DFT results

Calculations on the band of the Si-O stretch of OH bonded to Si (2 modes per cell) at the reacting site before the step Hf-O-H* + GaMe3 → Hf-O-GaMe2* + CH4 (earlier: HfCl4 binds at O-H and loses Cl as HCl, then H2O replaces the grafted group's Cl with OH, releasing HCl (three times)) on α-cristobalite SiO2(101) with a single-silanol density of 4.9 nm⁻² (1.6 nm² surface cell) with GGA-PBEsol (remark: not checked against measurements; rough, from few k-points) yield an IR intensity per cell summed over both in-plane directions of 180 km/mol. With r2SCAN+rVV10, we obtain for a top Zn atom (originally bonded to 5 F) carrying 2 CH3 (the surface has 2 F fewer) on (101) ZnF2 (1.32 nm² supercell) (remark: a state may be metastable) a net Bader charge on the Zn atom of 0.95 e, a Q_Bader(ligands, total) of -0.73 e, a Δz of the Zn atom (positive outward) of 1.17 Å, a d_min(Zn–surface) of 2.31 Å and a number of bonds still linking the Zn atom to the surface of 1.